Simulation summary

SiO2(101) (α-cristobalite, 4.9 single silanols/nm²), band of the bend of CH bonded to two C and Zr (the 6th highest in wavenumber of 6 such; 3 modes per cell) at the reacting site after the step O-SiMe3* + ZrCp(NMe2)3 → O-Zr(C5H5)(NMe2)2* + SiMe3(NMe2) (earlier: SiMe3(NMe2) binds at O-H and loses NMe2 as HNMe2), 1.6 nm² cell
functional: r2SCAN+rVV10
remark: such values missed their lab check in r2SCAN+rVV10; the product may have lower forms
lowest harmonic frequency in the band: 804 cm-1
highest harmonic frequency in the band: 825 cm-1